Computed values

Q: What does HSE06 hybrid DFT give for the Hg_Zr defect in monoclinic zirconia (charge -1, spin 1/2, about C1 symmetry, nucleus: Zr with 7 O at 2.06 to 2.29 Å, 2.11 Å from the atom with the most spin) (remark: this charge is never the stable one; the isotropic part is numerically unsure by about 3 MHz; the isotropic part lacks core polarization)?
A: The smallest-magnitude principal value of the ⁹¹Zr hyperfine tensor is 6.10 MHz, the zirconium-91 principal hyperfine coupling (intermediate in magnitude) is 10.3 MHz and the zirconium-91 principal hyperfine coupling (largest in magnitude) is 10.4 MHz.